First-principles data

Crystal	Symmetry	Theory	Result	experiment
La2YI3	P6322	r²SCAN+rVV10	volumetric mass density 6.54 g/cm³; cohesion energy 4.02 eV per atom; Fermi-level density of states 0.36 per eV per atom	-
MnCsCl₃	#166	r²SCAN+U	volumetric mass density 3.43 g/cm³; energy relative to competing phases -23 meV atom⁻¹	density 3.48 g/cm³ (MnCsCl3 I (rhombohedral, 9-layer), immersion)
La2NiTiO6	P21/m	DFT-PBE	volumetric mass density 6.43 g/cm³; energy relative to competing phases 63 meV atom⁻¹; cohesion energy 6.55 eV per atom	-
MnZn₃Se₄	#215	DFT-r2SCAN	volumetric mass density 5.03 g/cm³; energy relative to competing phases 13 meV atom⁻¹; cohesion energy 3.08 eV per atom	-